Si(111)–TaB interface by r²SCAN with HSE06 band edges (remark: this method failed its lab check) -> Schottky barrier to the conduction band 0.58 eV, Schottky barrier to the valence band 0.54 eV
tetragonal InGaP2(100) [zincblende (110)] on a monoclinic BaTi2O5(10-1) substrate by r²SCAN+rVV10 -> work per unit area to separate the interface into two free surfaces 1.03 J/m^2, minimum interfacial distance 2.16 Å, interface dipole 0.41 eV
amorphous In2O3/1L-MoS2 insulator-semiconductor interface by r²SCAN with hybrid band edges (remark: a learned potential made the glass; this method failed its lab check) -> conduction band discontinuity ΔE_c (positive if higher in the insulator) -0.743 eV, valence band discontinuity ΔE_v (positive if higher in the semiconductor) 1.008 eV
cubic BaS(100) on an orthorhombic GeAsSe(001) substrate by r²SCAN+rVV10 -> work per unit area to separate the interface into two free surfaces 0.35 J/m^2, minimum interfacial distance 3.29 Å, interface dipole -0.53 eV
cubic RhSi(100) on a cubic YP(100) substrate by r²SCAN+rVV10 -> work per unit area to separate the interface into two free surfaces 1.70 J/m^2, minimum interfacial distance 2.44 Å, Φ(film) − Φ(substrate) 0.60 eV
AgNb0.75Sb0.25O3/KNbO3 heterojunction grown on SrTiO3(001) by a dielectric-dependent hybrid+SOC (remark: this method failed a lab check: barrier for electrons) -> conduction band discontinuity ΔE_c (positive if higher in the second layer) -0.137 eV
orthorhombic Rb2P3(001)/cubic AgI(100) interface by r²SCAN+rVV10 with HSE06 band edges -> valence band discontinuity ΔE_v (positive if higher in the film) 1.71 eV, conduction band discontinuity ΔE_c (positive if higher in the film) 0.79 eV
ZrNi3 on SiGe(001) by r²SCAN with HSE06 band edges (remark: this method failed its lab check) -> Schottky barrier to the conduction band 0.55 eV, Schottky barrier to the valence band 0.48 eV
HfS2/ZrS3 bilayer by r²SCAN+rVV10 with HSE06 band edges (remark: this method failed a lab check: barrier for holes) -> valence band discontinuity ΔE_v (positive if higher in the bottom layer) 0.208 eV
crystalline WAlC2/amorphous ZrO2 by r2SCAN (remark: a learned potential made the glass) -> vacuum work function of the separated metal slab 3.903 eV, work of adhesion W_ad for rigid separation 2.175 J/m^2
cubic VRh3(110)/cubic Lu2Sn2O7(110) Schottky contact by r²SCAN+rVV10 with HSE06 band edges (remark: this method failed a lab check: a barrier's change between two metals on one substrate) -> Schottky barrier to the conduction band 1.57 eV, Schottky barrier to the valence band 2.88 eV
R-3m PtCoO2(0001) on I-42d CuBSe2(110) by r²SCAN+rVV10 (remark: this method failed a lab check: work of separation) -> work per unit area to separate the interface into two free surfaces 3.21 J/m^2
rhombohedral SrSn2As2(0001) on a monoclinic Te2O5(001) substrate by r²SCAN+rVV10 -> minimum interfacial distance 2.12 Å, interface dipole -1.54 eV
amorphous Ta0.7Sc0.3O2.2/4H-SiC insulator-semiconductor interface by r²SCAN with hybrid band edges (remark: a learned potential made the glass; this method failed a lab check: barrier for electrons) -> conduction band discontinuity ΔE_c (positive if higher in the insulator) 0.489 eV
InAlAs2(001)–Ti interface by r2SCAN -> specific interfacial energy -0.67 J/m^2
RuAl(110) coating on Li2O(111) (antifluorite type) by r²SCAN+rVV10 with HSE06 band edges -> Schottky barrier to the conduction band 4.27 eV
tetragonal TaO2(100) on a rhombohedral RbHoS2(10-14) substrate by r²SCAN+rVV10 (remark: this method failed a lab check: work of separation) -> work per unit area to separate the interface into two free surfaces 0.79 J/m^2
β-AlIn0.25Ga0.75O3/β-Al0.25Ga1.75O3 heterojunction grown on β-AlIn0.25Ga0.75O3(010) by a dielectric-dependent hybrid+SOC -> conduction band discontinuity ΔE_c (positive if higher in the second layer) -0.355 eV, calculated band gap E_g of the first layer 5.796 eV, calculated band gap E_g of the second layer 5.318 eV
Ta(110) coating on BaWO4(001) (scheelite type) by r²SCAN+rVV10 (remark: this method failed its lab check) -> reversible work per unit area to separate the interface into two free surfaces 1.69 J/m^2, adhesion work (no more than twice the surface energy of the metal) 1.69 J/m^2, angle of contact 114 °
tetragonal Mn3Ga(112)/orthorhombic Mg2PN3(100) Schottky contact by r²SCAN+rVV10 with HSE06 band edges (remark: this method failed a lab check: a barrier's change between two metals on one substrate) -> Schottky barrier to the conduction band 2.82 eV, Schottky barrier to the valence band 2.33 eV
monoclinic Ni3Sn4(001)/tetragonal PbClF(001) Schottky contact by r²SCAN+rVV10 with HSE06 band edges (remark: this method failed a lab check: a barrier's change between two metals on one substrate) -> Schottky barrier to the valence band 2.89 eV
cubic VH2(111)/trigonal GeO2(10-11) Schottky contact by r²SCAN+rVV10 with HSE06 band edges (remark: this method failed a lab check: a barrier's change between two metals on one substrate) -> Schottky barrier to the conduction band 1.52 eV, Schottky barrier to the valence band 3.91 eV
InGaP2(110)–YS interface by r2SCAN -> specific interfacial energy 0.30 J/m^2
W(110) coating on LiTaO3(10−10) (lithium niobate type) by r²SCAN+rVV10 (remark: this method failed a lab check: a work of adhesion's change between two substrates) -> reversible work per unit area to separate the interface into two free surfaces 1.81 J/m^2, adhesion work (no more than twice the surface energy of the metal) 1.81 J/m^2, angle of contact 122 °
tetragonal AgInTe2(110)/tetragonal InGaSb2(112) [zincblende (110)] interface, coincidence cell 2 by r²SCAN+rVV10 with dielectric-dependent hybrid r²SCAN band edges (remark: not checked against measurements) -> valence band discontinuity ΔE_v (positive if higher in the film) -0.61 eV, conduction band discontinuity ΔE_c (positive if higher in the film) 0.26 eV
NiBi2 on GaN(000-1) by r2SCAN -> specific interfacial energy 1.46 J/m^2
Si0.875Ge0.125/Si0.46875Ge0.53125 on Si0.84375Ge0.15625(110) by HSE06+SOC -> conduction band discontinuity ΔE_c (positive if higher in the second layer) 0.127 eV, valence band discontinuity ΔE_v (positive if higher in the first layer) -0.421 eV, calculated band gap E_g of the first layer 1.072 eV, calculated band gap E_g of the second layer 0.777 eV
tetragonal ZrH2(101) on a trigonal CaMg2As2(0001) substrate by r²SCAN+rVV10 -> minimum interfacial distance 2.00 Å, interface dipole 0.94 eV
P42/mnm MgF2(100) on Fm-3m CrN(100) by r²SCAN+rVV10 -> work per unit area to separate the interface into two free surfaces 1.01 J/m^2, minimum interfacial distance 2.03 Å, interface dipole -0.34 eV
Rh(111) on BaO(110) (rock salt structure) by r²SCAN+rVV10 with HSE06 band edges -> Schottky barrier to the conduction band 1.21 eV
3C-SiC(110)–Pd3Sn interface by r2SCAN -> specific interfacial energy 1.46 J/m^2
amorphous Ta0.6Hf0.4O2.3/Si insulator-semiconductor interface by r²SCAN with hybrid band edges (remark: a learned potential made the glass; this method failed its lab check) -> conduction band discontinuity ΔE_c (positive if higher in the insulator) 0.899 eV, valence band discontinuity ΔE_v (positive if higher in the semiconductor) 3.616 eV